Calculations on Nb2Ta5 in I4/mmm with vdW-DF yield a density of states within about 0.2 eV of the Fermi level of 1.390 states/eV per atom. With DFT (PBEsol), we obtain for PtC2O4 in P21/c an onset of strong absorption (10 per μm) of 1.582 eV, a reflectance at 589 nm of 17.36 %, a refractive index at 589 nm of 1.714, an extinction coefficient at 589 nm of 0.965, a refractive index at 193 nm of 1.589 and an extinction coefficient at 193 nm of 0.644. Calculations on MgCdZn2S4 in I-42m (+2.25% biaxial strain in the (001) plane) with HSE06 hybrid DFT yield a mean electron mass of 0.21 m_e. Calculations on FePd3 in Pmmn (spins 90° spiral) with DFT (PBEsol) yield a largest spin moment on one atom of 3.207 μB and an energy relative to the parallel start of 98.30 meV per Fe atom. Measurements on FePd3 (AuCu3 type, Pm-3m) find an ordered moment of 2.73 μB (for Fe, literature value, atomic order possibly incomplete). With PBEsol+D3, we obtain for BaN6 in P21/m a volume of 15.8 Å³/atom. Calculations on L21 Co2FeSi with DFT-LDA yield a density of states within about 0.2 eV of the Fermi level of 1.416 states/eV per atom, a mean Fermi velocity of 1.912 10⁵ m/s, a spin polarisation near the Fermi level of -71.26 %, a shear modulus (Hill average) of 46.31 GPa, a Young's modulus (Hill average) of 131.0 GPa and an elastic constant C11 of 257.9 GPa. Calculations on C6H6AlIO2 in P-1 (at 1 GPa) with AK13 yield a theoretical band gap of 3.38 eV. With N12-SX, we obtain for CaPt2GaSi in P4/nmm a theoretical band gap of 0.00 eV. With DFT (PBEsol), we obtain for Hf2CoIn in P4/mmm (remark: without LO-TO splitting) a top optical phonon of 163 cm-1. With HSE06 hybrid DFT, we obtain for ZnSiPAs in Cc a mean electron mass of 0.33 m_e. With HSE06 hybrid DFT, we obtain for TiFe2Cd in P4/mmm (remark: doubtful) a net moment of 1.05 μB/atom. With SevenNet-l3i5 (machine-learned potential), we obtain for Ba3OS2 in P-3m1 (P3m1 order with 17% unlike pairs) an energy of formation of -2.17 eV/atom. With PBEsol+U, we obtain for EuCo4P3 in P4/mmm a theoretical band gap of 0.00 eV. Calculations on C2H6Cl5TaS in Cmc21 with r²SCAN+D3(BJ) yield a density of 2.727 g/cm³, a mean distance to the nearest neighbour of 1.627 Å, a lattice constant a of 8.009 Å, a lattice constant b of 11.80 Å, a lattice constant c of 10.83 Å and a mean distance from the S site to its 2 nearest neighbours of 1.803 Å. With PET-OMAD-S (machine-learned potential), we obtain for Sc6C in P-31m a bulk modulus of 51 GPa. With DFT-LDA, we obtain for Cd2HgS2Te in Cm (at 1 GPa) a volume of 26.1 Å³/atom. Calculations on Au5SnSb in P4/mmm with vdW-DF-cx yield a density of states within about 0.2 eV of the Fermi level of 0.412 states/eV per atom. With DFT (PBEsol), we obtain for Ag2MnGaSe4 in C2 a volume of 24.0 Å³/atom. With DFT (PBEsol), we obtain for YLuFe2In4 in Amm2 an energy of formation of -0.18 eV/atom. Calculations on SnPS3 in R-3 with TPSSh yield a theoretical smallest direct gap of 2.394 eV. Calculations on In5Ga3Se7S in P3m1 (at 1.5 GPa) with HSE06+D3 yield a theoretical smallest direct gap of 1.287 eV. With revM06, we obtain for Sc2Te2ClBr in Cm a theoretical smallest direct gap of 4.553 eV. With r²SCAN+D3(BJ), we obtain for CBr4N2S3 in Pna21 (at 2 GPa) a longest distance from Br to its first shell of neighbours of 2.662 Å and a change in volume of -10.40 %. Calculations on RhSn4 in P3121 (+1% biaxial strain in the (11-20) plane) with r2SCAN meta-GGA yield a theoretical band gap of 0.00 eV.